DFT results

monoclinic Mn<sub>16</sub>Rh<sub>15</sub>AgSi<sub>16</sub> in Cm; r2SCAN; elastic shear modulus: 74 GPa; modulus of elasticity in tension: 192 GPa
rhombohedral K<sub>3</sub>CuS<sub>2</sub> in R-3c; an optimally tuned hybrid (PBE-based, with a spin-orbit correction); theoretical lowest direct band gap minus fundamental band gap from the optimally tuned hybrid: 0.10 eV
tetragonal SrRh<sub>2</sub>Zn<sub>9</sub> in I4<sub>1</sub>/amd; r2SCAN; E<sub>form</sub>: -0.34 eV per atom
SrMgCu4 in F-43m; r2SCAN; bulk modulus K: 74 GPa
hexagonal Zr<sub>10</sub>Ga<sub>3</sub>Sb<sub>3</sub> in P-62m; r2SCAN; E<sub>form</sub>: -0.73 eV per atom
orthorhombic LaSi<sub>3</sub>N<sub>5</sub> in P2<sub>1</sub>2<sub>1</sub>2<sub>1</sub>; r2SCAN+rVV10; net magnetic moment μ: 0.00 μ_B/atom
InAsTe3 in R3m, (11-20) surface; r2SCAN; E<sub>surf</sub>: 0.24 J/m2
monoclinic Dy<sub>2</sub>O<sub>3</sub> in C2/m, copper interstitial; r2SCAN (remark: 4f moments left out); binding energy of a single interstitial Cu atom: -4.25 eV; relaxation volume Ω<sub>rel</sub> of an interstitial copper atom: 10.7 Å3; ΔM<sub>tot</sub> of the cell on adding one Cu atom: 1 μB
wurtzite InSb, hydrogen interstitial; a hydrogen-like model (on r2SCAN+rVV10's band mass) (remark: a hydrogen-like estimate); deepest defect transition level, from the nearer of the VBM and CBM: 0.00 eV; position of the defect's donor level below E<sub>CBM</sub>: 0.00 eV
monoclinic KTl<sub>2</sub>BS<sub>3</sub> in P2<sub>1</sub>/m; an optimally tuned hybrid (PBE-based, with a spin-orbit correction); theoretical lowest direct band gap minus fundamental band gap from the optimally tuned hybrid: 0.00 eV
monoclinic Cs<sub>3</sub>(SeH)Se(011) surface in P2<sub>1</sub>/c; r2SCAN+rVV10; IP: 2.81 eV
tetragonal ScNi<sub>12</sub>Sn<sub>3</sub>(112) surface in P4/mmm; r2SCAN; vacuum work function: 4.37 eV
orthorhombic ZnScGaO<sub>4</sub>(001) surface in Imma; r2SCAN; E<sub>surf</sub>: 1.27 J/m2
Ag4Ga3Rh(SO4)8 in C2/m; r2SCANh; volumetric mass density: 4.25 g cm⁻³; energy above the lowest-energy combination of other phases: 1 meV atom⁻¹
orthorhombic Sr<sub>3</sub>Pd<sub>2</sub>Cu(102) surface in Pnma; r2SCAN; E<sub>surf</sub>: 0.58 J/m2
cubic In<sub>2</sub>V<sub>2</sub>O<sub>7</sub> in Fd-3m; r2SCAN+U; net magnetic moment μ: 0.18 μ_B/atom